First-principles data

With DFT (r2SCAN), we obtain for Ag2S4ScV [C2/m] a largest atomic moment of 1.78 μB, a magnetisation of 0.14 T and a lead of parallel spins over the best other order of 0.0 meV per magnetic atom. With DFT (PBEsol), we obtain for LaRu3Si2 [P6/mmm] a net moment of 0.00 μB/atom. Calculations on La2MnO2Cl4 [P-4m2] with r2SCAN+rVV10 yield a volume of 21.1 Å³/atom. Calculations on AlB4Mo [Immm] with DFT (r2SCAN) yield a net moment of 0.00 μB/atom.